Formula, Space group, System, Method, Result
CuZn₂AlTe₄, "I4̄2m, No. 121", T/K = 300, r2SCAN+rVV10, κ_lat (a axis) 13 W/(m K); lattice contribution to the b-axis thermal conductivity 13 W/(m K); lattice part of the thermal conductivity along c 12 W/(m K)
magnesium cobaltite, "Fd3̄m, No. 227", -, r2SCAN+U, c_v at 298 K 0.566 J g⁻¹ K⁻¹
sodium hexachlororhodate(III), "P3̄1c, No. 163", -, DFT-r2SCAN, cell volume per atom 24.0 Å3/atom
LiLa₂FeO₆, "R3̄, No. 148", -, r2SCAN+U, calculated energy gap 1.73 eV
Zn3GaAlSe6, R3, at 600 K, DFT-r2SCAN, frequency ω at which the normalized cumulative κ_L reaches 50% 34 1/cm; frequency ω at which the normalized cumulative κ_L reaches 90% 58 1/cm
MgZrN2, I41/amd, at 300 K, DFT-r2SCAN, cubic force at classical thermal amplitudes (% of harmonic) 11; percent of heat-carrying phonon scattering due to four-phonon processes 10; 100 × κ_C/(κ_P + κ_C) 4
Cu₂CrS₄, "P4̄2m, No. 111", T/K = 600, r2SCAN+rVV10, lattice thermal conductivity along the a axis within a single 100 nm grain 4.1 W/(m K); lattice contribution to the thermal conductivity along b within one grain of size 100 nm 4.1 W/(m K); c-axis κ_ph within one 100 nm crystallite 0.67 W/(m K)
Ag₂As₃, "C2/m, No. 12", electrons, HSE06 + SOC, thermopower at 300 K for a doping level of 1e+18 cm⁻³ -457 μV K⁻¹; thermopower at 300 K for a doping level of 1e+19 cm⁻³ -263 μV K⁻¹; thermopower at 300 K for a doping level of 1e+20 cm⁻³ -102 μV K⁻¹; thermopower at 300 K for a doping level of 1e+21 cm⁻³ -23 μV K⁻¹